DFT results

formula  symmetry  system  functional  remark  result
tetragonal HfSrO3  I4/mcm, #140  missing hafnium atom (v_Hf), optimal growth conditions for forming the defect  r2SCAN with HSE06 band edges  The perfect crystal gains by a distortion that a defect or a carrier set off in another calculation, so it is probably unstable at 0 K, and these numbers are for the undistorted form  defect formation energy at the valence band maximum (q = +2) 4.21 eV; defect formation energy at the valence band maximum (q = +1) 5.39 eV; defect formation energy at the valence band maximum (q = 0) 6.58 eV; defect formation energy at the valence band maximum (q = -1) 8.45 eV; defect formation energy at the valence band maximum (q = -2) 10.47 eV; defect formation energy at the valence band maximum (q = -4) 13.09 eV
SnZrS3  Pnma, #62  missing sulfur atom (v_S), Wyckoff position 4c at (0.27, 0.25, 0.22), growth conditions giving the defect its lowest formation energy  r2SCAN+rVV10 with HSE06 band edges  further charges may be stable  defect formation energy at the valence band maximum (q = +2) -0.12 eV; defect formation energy at the valence band maximum (q = +1) 0.72 eV; defect formation energy at the valence band maximum (q = 0) 1.73 eV
PbSe2  Pa-3, #205  fluorine at the selenium position (F_Se), optimal growth conditions for forming the defect  r2SCAN+rVV10 with HSE06 band edges  Its formation energy is below zero at every Fermi level, so either the crystal takes up this defect in bulk, or a competing phase that would limit it isn't listed  defect formation energy at the valence band maximum (q = -1) -0.14 eV
Na3SiSe4  P21/c  I on Se's site, site 4e at 0.14 0.68 0.58, in the growth that favours it most  r2SCAN+rVV10 with HSE06 band edges  further charges may be stable  defect formation energy at the valence band maximum (q = +1) 0.26 eV